First-principles data

formula, system, functional, result
gaseous SiOCl, name: chlorooxosilicon, ωB97M-V//ωB97X-D3(BJ), O 2p component of the MO hosting the attached electron after geometry relaxation of the anion 31 %; Si 3s component of the MO hosting the attached electron after geometry relaxation of the anion 29 %; Cl 3p component of the MO hosting the attached electron after geometry relaxation of the anion 20 %; Si 3p component of the MO hosting the attached electron after geometry relaxation of the anion 14 %; excess-electron orbital weight outside the occupied free-atom shells (relaxed anion) 5 %; root-mean-square radius of the excess electron's orbital at the optimized anion geometry 1.9 Å
gaseous dmap, name: 1-dimethylamino-2-propoxyl radical, ωB97M-V//ωB97X-D3(BJ), O 2p component of the MO hosting the attached electron after geometry relaxation of the anion 78 %; C 2p component of the MO hosting the attached electron after geometry relaxation of the anion 14 %; root-mean-square radius of the excess electron's orbital at the optimized anion geometry 1.5 Å
gaseous OF, name: oxygen monofluoride, ωB97M-V//ωB97X-D3(BJ), O 2p component of the MO hosting the attached electron after geometry relaxation of the anion 89 %; F 2p component of the MO hosting the attached electron after geometry relaxation of the anion 10 %; root-mean-square radius of the excess electron's orbital at the optimized anion geometry 1.0 Å